DFT results

GaInO4Zn (P2/m), defect pair of tungsten replacing indium and a zinc vacancy, Ga and Zn ordered in rows, charge +2, spin 1/2, on the In site with 6 O at a mean 2.19 Å, about C1 symmetry, nucleus: O with 1 Ga at 1.87 Å and 1 Zn at 2.00 Å, with the most spin by DD-PBE0 on HSE06 geometries (remark: not fully relaxed) -> a_iso(¹⁷O) -45.1 MHz, ¹⁷O dipolar hyperfine coupling T (A∥ = a_iso + 2T) -129 MHz, ¹⁷O nuclear quadrupole coupling e²Qq/h -14.3 MHz, spin density integrated over the atom's Voronoi cell 0.866 electrons